Simulation summary

Q: What does RPBE//rev-vdW-DF2 give for RhCl(CO)* dissociation into RhCl* and CO* on O-precovered Rh(211) (15.0 O/nm²) (1.07 nm² cell) (remark: the surface itself rearranges; the layer rearranges into a higher form than its reference, and a lower one may exist; an adsorbed state may be short-lived; the search may have missed a lower arrangement of the layer)?
A: The reverse activation barrier from the separately adsorbed products is 1.23 eV.

Q: What does PBE0-D3(BJ)/SMD//B3LYP-D4 give for the aqueous oxidation of the Si-Ge bond of Si(OH)F2-GeH3 (a cluster model of SiGe) by H2O2 (3 further explicit waters, etchant at 1 mol/L, multistep oxidation) (remark: this method missed its lab check; ωB97M-V's barriers for Ge and SiGe are far above those from measured etch rates)?
A: The Gibbs energy barrier at 25 °C (largest rise from the reactants or any minimum reached first) is 54.4 kJ/mol and the log10 of the Eyring rate per bond in s⁻¹ (25 °C, 1 mol/L of etchant) is 3.3.

Task: estimate the harmonic transition-state theory on RPBE//rev-vdW-DF2 result for the reaction Ti(CH3CH(CH2)CH3)CpCl2* → TiCpCl2* + CH3CH(CH2)CH3* on Al-terminated Al3Ti(110) (remark: an adsorbate's ring lies on the surface, and has nearly left its metal; the saddle is mainly another motion than the bond's breaking).
Answer: log10 of the forward rate constant in s⁻¹ (200 °C) 7.1, log10 of the forward rate constant in s⁻¹ (300 °C) 8.2 and log10 of the forward rate constant in s⁻¹ (400 °C) 9.0

Q: What does r²SCAN+rVV10//rev-vdW-DF2 give for Si$_{3}$H$_{8}$* → SiH$_{3}$SiH$_{2}$SiH$_{2}$* + H* over Si-terminated NiSi$_{2}$(111) in the presence of 5.2 CH$_{2}$CHCH$_{2}$ per nm² (1.15 nm² cell) (remark: not checked against measurements; the surface itself rearranges; the layer has a lower arrangement that the search missed; the search may have missed a lower arrangement of the layer)?
A: The reaction energy (each species adsorbed separately) is -0.42 eV.

Task: estimate the HSE06 on r²SCAN geometries result for a Zn atom (neighbours O at 1.93, 1.93 and 1.99 Å; H at 1.70 Å; nearest metal Ga at 2.95 Å; 1.7 Å from the defect) at interstitial H (charge -1; as H on metal; nearest metals Zn at 1.7 Å, Ga at 1.7 Å, Ga at 2.7 Å, Zn at 2.8 Å and Zn at 3.1 Å) in amorphous ternary oxide containing gallium and zinc in a mole ratio of 1 to 2 (remark: such values missed their lab check; a learned potential made the glass; usually not the lowest form at this charge).
Answer: quadrupole coupling C_Q of ⁶⁷Zn 15.3 MHz and field-gradient asymmetry η 0.67

Q: What does HISS give for P on Si's site next to a vacancy of Si in 4H-SiC (P63mc) (on the hexagonal site of Si and the quasi-cubic site of Si, net spin 3 μB at charge 0 and 2 μB at charge -1, in a metastable form at charge 0)?
A: The mass-weighted displacement ΔQ between the charge states (0/-1) is 0.85 amu^½ Å and the largest displacement of an atom between the charge states (0/-1) is 0.10 Å.

Q: What does r²SCAN on HSE06 geometries give for a substitutional Pd atom (PdC) in cubic C (Fd$\bar{3}$m, #227) (charge +1, spin 1/2, about C3v symmetry, nucleus: C with 4 C at 1.49 to 1.56 Å and 1 Pd at 2.51 Å, 1.49 Å from the atom with the most spin, mean of 3 alike) (remark: in a test radical the isotropic part was over 25% off the all-electron value)?
A: The isotropic ¹³C hyperfine coupling a is -19.9 MHz and the axial ¹³C hyperfine coupling b (A∥ = a + 2b) is 0.99 MHz.

Q: What does RPBE on rescaled r²SCAN geometries give for the substitutional Ta-F pair (both on Cu sites) in cubic Cu (Fm$\bar{3}$m, #225) (108-site supercell) (remark: not checked against measurements; the interaction reaches far, so further shells and periodic images may matter; only an order of magnitude, with no vibrational entropy)?
A: The log10 of the equilibrium pairing constant (the pairs' concentration over the product of the lone atoms', all per host atom, in dilute solution at 100 °C) is 7.8 and the log10 of the equilibrium pairing constant (the pairs' concentration over the product of the lone atoms', all per host atom, in dilute solution at 400 °C) is 4.3.

Task: estimate the r2SCAN result for Si on Hf's site next to Ta on Hf's site in monoclinic HfO2 (P21/c) (in its lowest form at each charge) (remark: the supercell may bias an open shell's anisotropy; not checked against measurements).
Answer: slope of the formation energy with tensile biaxial strain in the (001) plane (charge 0) 101 meV/% and slope of the formation energy with tensile strain under uniaxial stress along [100] (charge 0) -24 meV/%

Q: What does r²SCAN+rVV10 give for the reaction Si-C + HBr → Si-Br + H-C of one molecule with one Si-C bond in H-free amorphous silicon oxycarbide with 9 at.% C (Si$_{42}$C$_{10}$O$_{64}$ model) (at one 1.85 Å bond picked as typical, with the attacked Si bonded to 3 O and 1 C, and the leaving C to 4 Si at angles of 106°, 114° and 122° to the bond) (remark: barely checked against measurements; the glass is a bond-switching model; probably about 0.2 eV too low, to judge by coupled cluster on molecules; the highest of 3 saddles; a higher saddle may lie on the way; the search may have missed a lower form)?
A: The transition-state energy (relative to the free gas and the empty glass) is 2.53 eV and the activation barrier (from the molecule's lowest state beside the bond) is 2.98 eV.

Q: What does r2SCAN give for an In atom (bonded to 6 O; 3.20 Å from the defect) at interstitial H (charge +1; as a hydroxyl; nearest metals Ga at 2.2 Å, In at 2.6 Å, In at 3.0 Å, Ga at 3.1 Å and In at 3.2 Å) in amorphous In-Ga oxide (In:Ga = 3:1) (remark: such values missed their lab check, which had only other elements; a learned potential made the glass)?
A: The quadrupole coupling C_Q of ¹¹⁵In is 185 MHz and the field-gradient asymmetry η is 0.47.

Task: estimate the r²SCAN on r²SCAN+rVV10 geometries result for a Cl atom (bonded to Ti of the surface) of the adsorbed product of the step WCl5 → WCl4* + Cl* on bare TiN(100) (coverage 0.86 per nm²) (remark: may be in another magnetic state; the product may have lower forms).
Answer: Bader charge of Cl (ground state) -0.66 e, Bader charge of Cl (with the core hole, counting its charge) 0.00 e and adsorbate's gain of Bader electrons with the core hole (which overstates the charge transfer) 0.52

Q: What does LAK on r²SCAN geometries give for an In atom (bonded to 5 O; to 4 O without the defect; 3.92 Å from the defect) at interstitial H (charge -1; as H on metal; nearest metals Zn at 1.6 Å, In at 2.2 Å, Zn at 2.4 Å, In at 3.1 Å and Zn at 3.1 Å) in amorphous ternary oxide containing indium and zinc in a mole ratio of 1 to 2 (remark: such values missed their lab check, which had only other elements; a learned potential made the glass; usually not the lowest form at this charge)?
A: The quadrupole coupling C_Q of ¹¹⁵In is 148 MHz.

Task: estimate the r²SCAN on HSE06 geometries result for the complex formed by a substitutional Se atom and a substitutional S atom (SeSi–SSi) in diamond cubic Si (Fd$\bar{3}$m, #227) (charge +1, spin 1/2, about C3v symmetry, nucleus: Si with 4 Si at 2.35 to 2.37 Å, 3.79 Å from the atom with the most spin, mean of 6 alike) (remark: probably depends on the cell's size; sensitive to the k-mesh).
Answer: net spin on the atom (in its Voronoi cell) 0.009 electrons

Q: What does r²SCAN on HSE06 geometries give for the complex formed by Sn at the Ga position and Ca at the Ga position (SnGa–CaGa) in β-Ga$_{2}$O$_{3}$ (charge +1, spin 1/2, on the Ga site with 6 O at a mean 2.00 Å and the Ga site with 6 O at a mean 2.00 Å, about C1 symmetry, nucleus: Ga with 6 O at 1.94 to 2.08 Å, 4.38 Å from the atom with the most spin) (remark: the isotropic part lacks core polarization; in a test radical the isotropic part was over 25% off the all-electron value)?
A: The isotropic ⁶⁹Ga hyperfine coupling a is -16.0 MHz and the axial ⁶⁹Ga hyperfine coupling b (A∥ = a + 2b) is 0.89 MHz.

Task: estimate the r²SCAN+rVV10 result for wurtzite-type AlN doped with titanium on 8.33% of the cation sites and carbon on 8.33% of the anion sites (stress-free, one quasi-random Al44Ti4C4N44 cell, uniform polarization reversal through the layered hexagonal structure).
Answer: volume per cation site (at the transition state) 20.07 Å³, c/a ratio (at the transition state) 1.304 and computed band gap (at the transition state) 1.95 eV

Q: What does r²SCAN+rVV10 give for In-doped rocksalt Zn$_{0.67}$Mg$_{0.33}$O with In on 8.33% of cation sites and charge-compensating cation vacancies on 4.17% (stress-free, one quasi-random Zn26Mg16In4O48 cell)?
A: The mean Bader charge of Zn is 1.32 e, the mean Bader charge of Mg is 1.75 e, the mean Bader charge of In is 1.92 e and the mean Bader charge of O is -1.46 e.

Q: What does RPBE//r²SCAN+rVV10 give for the reaction Al* + F* + Htfac(g) → Al(tfac)* + HF(g) (tfac = trifluoroacetylacetonate) at a top Al atom (originally bonded to 5 F) on fivefold-coordinated site on the α-AlF$_{3}$ (01$\bar{1}$2) surface (1.92 nm² cell) (remark: not checked against measurements)?
A: The reaction energy of the ligand's uptake is 0.13 eV.

Q: What does DD-RSH-CAM give for Sn at the C position (SnC) in orthorhombic Si$_{2}$CN$_{4}$ (Aea2, #41) (remark: this charge state isn't settled)?
A: The distance from the Sn atom to its nearest neighbour, N (charge +3) is 1.98 Å, the displacement of the Sn atom from the lattice site (charge +3) is 2.02 Å, the distance from the Sn atom to its nearest neighbour, N (charge +2) is 1.90 Å, the displacement of the Sn atom from the lattice site (charge +2) is 1.70 Å, the distance from the Sn atom to its nearest neighbour, N (charge +1) is 1.98 Å and the displacement of the Sn atom from the lattice site (charge +1) is 1.33 Å.

Task: estimate the HSE06 on r²SCAN geometries result for an O atom (bonded to 2 Ga and 1 Zn; 2.85 Å from the defect) at an O vacancy holding one H (charge -1; as H on metal; the missing O was bonded to 1 In and 2 Ga; nearest metals In at 1.7 Å, Ga at 1.9 Å, Ga at 1.9 Å, Ga at 3.2 Å and Ga at 3.6 Å) in amorphous In-Ga-Zn-O (In:Ga:Zn = 1:4:1) (remark: such values missed their lab check; a learned potential made the glass; metals trap two of the electrons, and in HSE06 such forms are almost never as stable as charge +1; the sign means little, as η is near 1).
Answer: quadrupole coupling C_Q of ¹⁷O -5.04 MHz

Q: What does r²SCAN-D4//ωB97X-D3(BJ) give for the gas-phase ion-pair formation e⁻ + BMe2(SiMe3) → BMe2⁺ + SiMe3⁻ + e⁻ (remark: not checked against measurements)?
A: The thermochemical threshold energy at 0 K is 8.74 eV.

Q: What does HSE06+D3(BJ)//r²SCAN+rVV10 give for Ta_6 adsorbed on pristine β-Si$_{3}$N$_{4}$(0001) (lowest form found, unreacted with the surface) (remark: the same calculation in r2SCAN+rVV10 missed its lab check; rests on an intact structure that is metastable against reacting with the surface; the surface is metastable, as it has a lower form; the flat form isn't level)?
A: The binding energy per atom against free atoms (positive if bound) is 7.29 eV and the energy to split into adsorbed clusters of 4 and 2 atoms is -2.46 eV.

Q: What does optB88-vdW//rev-vdW-DF2 give for CH$_{4}$* → CH$_{3}$* + H* on Cl-precovered, Si-terminated NbSi$_{2}$(10$\bar{1}$2) (3.9 Cl/nm²) (1.53 nm² cell) (remark: the same calculation in rev-vdW-DF2 missed its lab check on clean surfaces' barriers)?
A: The activation barrier from the adsorbed reactant is 1.46 eV, the reverse activation barrier from the separately adsorbed products is 1.60 eV, the energy of the transition state relative to the gas-phase reactant is 1.25 eV and the energy of the transition state less that on the clean surface, both relative to the gas is 0.25 eV.

Task: estimate the ωB97M-V/SMD//B3LYP-D4 with no outer waters and a literature proton hydration energy result for the aqueous-phase conversion of [Mg(H$_{3}$SiO$_{4}$)(H$_{2}$O)$_{5}$]⁺ to [Mg(H$_{3}$SiO$_{4}$)(OH)(H$_{2}$O)$_{4}$] with release of H⁺ (ligand, in any protonation state: silicate) (remark: this method missed its lab check; the method's mean absolute error on like measurements is 4.1 log units).
Answer: pKa at 25 °C 11.4 and standard Gibbs energy of reaction at 25 °C 65.2 kJ/mol

Task: estimate the r²SCAN+rVV10 result for the reaction HfH4* → HfH4(g) at the added Hf atom (originally bonded to 6 F) on HfF$_{4}$(100) with an extra HfF$_{4}$ formula unit (1.52 nm² cell) (remark: not checked against measurements).
Answer: desorption energy of the etch product 3.96 eV

Q: What does TASK on r²SCAN+rVV10 geometries give for a short-circuited W(110)/Hf$_{0.5}$Zr$_{0.5}$O$_{2}$(001)/W(110) capacitor with a polar Pca2_1 film (8 cation planes thick, ordered alloy, bcc W strained to fit the film, abrupt single-domain model, polarization counted from cubic fluorite, with Nb in place of the metal of the electrode's first plane at its top interface, at the top electrode) (remark: the same calculation in r2SCAN+rVV10 missed its lab check; includes any change in the interface's bonding)?
A: The change in the electron barrier on polarization switching (pointing away from the electrode minus toward it) is 0.00 eV.

Task: estimate the r²SCAN on r²SCAN+rVV10 geometries result for a Ni atom (in CHNiO2; bonded to 2 O and C, and to 2 O of the surface) of the adsorbed product of the step O-Ni(C5H5)* + HCOOH → O-Ni(O2CH)* + CpH (earlier: NiCp2 binds at O-H and loses Cp as CpH) on α-cristobalite SiO$_{2}$(101) surface with 4.9 single silanol groups per nm² (coverage 0.61 per nm²) (remark: the product may have lower forms).
Answer: Bader charge of Ni (ground state) 1.24 e and local spin moment of Ni (ground state) 1.66 μB

Q: What does r²SCAN+rVV10 give for a free-standing (001) film of 6 cation layers cut from α-PbO2-type (Pbcn) TiO2 (indexed on a 4.5 × 5.5 × 4.9 Å cell, 2×1 cell, with 3 H2O taken up on each face per 50 Å² cell) (remark: the same calculation in HSE06 missed its lab check; sensitive to the arrangement of H; the k-mesh can miss a band edge)?
A: The ionisation energy (from the bulk band edge, mean of both faces) is 6.59 eV.

Task: estimate the r²SCAN on r²SCAN+rVV10 geometries result for a Nb atom (bonded to 5 Cl, and to 3 Ir of the surface) of intact adsorbed NbCl5 on clean Ir(111) (coverage 0.98 per nm²).
Answer: Bader charge of Nb (ground state) 2.00 e, Bader charge of Nb (with the core hole, counting its charge) 1.58 e and adsorbate's gain of Bader electrons with the core hole (which overstates the charge transfer) 1.20

Task: estimate the r²SCAN ΔSCF result for the complex formed by N at the O position and Mg at the Zr position (NO–MgZr) in baddeleyite (ZrO$_{2}$) (charge +3, on the O site with 3 Zr at 2.05 to 2.16 Å, atom: O with 1 N at 1.28 Å, 1 Mg at 2.24 Å and 2 Zr at 2.44 to 2.59 Å, 1.3 Å from the defect) (remark: such values missed their lab check).
Answer: initial-state part of the O 1s shift (relative to the same site in the perfect crystal) 4.47 eV

Q: What does HSE06 on r²SCAN geometries give for an O atom (bonded to 2 In, 1 Ga and 1 Zn; 3.32 Å from the defect) at an O vacancy (charge +2; the missing O was bonded to 1 In, 2 Ga and 1 Zn; nearest metals In at 2.3 Å, Ga at 2.3 Å, Ga at 2.4 Å, Zn at 2.9 Å and Ga at 3.0 Å) in amorphous In-Ga-Zn-O (In:Ga:Zn = 3:2:1) (remark: such values missed their lab check; a learned potential made the glass)?
A: The quadrupole coupling C_Q of ¹⁷O is -2.88 MHz.

Q: What does ωB97M-V/SMD//B3LYP-D4 give for the intermediate in the aqueous cleavage of the Si-O bond of Si(CH3)(OH)2-OH (a cluster model of a low-k organosilicate) by water (3 further explicit waters, in pure water, associative path; at this point: adduct)?
A: The Si-O Wiberg bond order (bond to the leaving group) is 0.62, the intrinsic atomic orbital charge on the central Si is 1.78 e and the intrinsic atomic orbital charge on the leaving O is -0.85 e.